First-principles data

r2SCAN predicts that SrHgRuO5 in P6_3/m has a shortest Ru–O distance of 1.76 Å, a shortest Hg–O distance of 2.04 Å and a shortest Sr–O distance of 2.60 Å.
r2SCAN gives CrCoRh4Ga2 in P4/mmm a shortest Cr–Rh distance of 2.58 Å, a shortest Rh–Ga distance of 2.58 Å and a shortest Co–Rh distance of 2.59 Å.
r2SCAN predicts that RbMnIO6 in P312 has a shortest I–O distance of 1.89 Å, a shortest Mn–O distance of 1.90 Å and a shortest Rb–O distance of 2.88 Å.
r2SCAN+rVV10 gives GeSiAsP in P3m1 a shortest Si–P distance of 2.31 Å, a shortest Ge–Si distance of 2.38 Å and a shortest Ge–As distance of 2.40 Å.
r2SCAN+U predicts that YNi2PaO6 in P2_1/c has a shortest Ni–O distance of 1.97 Å, a shortest Pa–O distance of 2.13 Å and a shortest Y–O distance of 2.22 Å.
r2SCAN predicts that NaSi2P3 in C2 has a shortest Si–P distance of 2.22 Å and a shortest Na–P distance of 2.94 Å.
r2SCAN predicts that La2Ga3Ge in P-6m2 has a Ga–Ga nearest-neighbor distance of 2.47 Å, a shortest Ga–Ge distance of 2.47 Å and a shortest La–Ga distance of 3.32 Å.
r2SCAN predicts that SrCd2F6 in P-31m has a shortest Cd–F distance of 2.23 Å and a shortest Sr–F distance of 2.44 Å.
r2SCAN+rVV10 predicts that SrSe2 in I4/mcm has a Se–Se nearest-neighbor distance of 2.40 Å and a shortest Sr–Se distance of 3.20 Å.
r2SCAN gives BaCu2F8 in P-1 a shortest Cu–F distance of 1.83 Å and a shortest Ba–F distance of 2.63 Å.
r2SCAN gives Sc4InAl in P-6m2 a shortest Sc–Al distance of 2.86 Å, a shortest Sc–In distance of 2.86 Å and a Sc–Sc nearest-neighbor distance of 3.01 Å.
r2SCAN+rVV10 gives mercury(II) bromide iodide (HgIBr) in Cmc2_1 a shortest Hg–Br distance of 2.50 Å and a shortest Hg–I distance of 2.65 Å.